Simulation summary

We ran RPBE on rescaled PBEsol geometries on the solute Co on the (111) surface of cubic Ir (space group #225) (unreconstructed vicinal (332) surface, close-packed B-type steps (triangular microfacet), terrace width 12.5 Å, one Co atom per 8.1 Å of step length) (remark: the same calculation in r2SCAN+rVV10 missed its lab check) and found that its step binding energy (most stable step site vs. most stable terrace site, positive if the step is favored) is 0.29 eV, its change in step line energy upon Co segregation from the terrace to the step edge is -35 meV/Å, its log10 of the step-to-terrace site occupancy ratio (most stable site of each, dilute Boltzmann estimate at 25 °C) is 4.9, its log10 of the step-to-terrace site occupancy ratio (most stable site of each, dilute Boltzmann estimate at 200 °C) is 3.1 and its log10 of the step-to-terrace site occupancy ratio (most stable site of each, dilute Boltzmann estimate at 400 °C) is 2.2.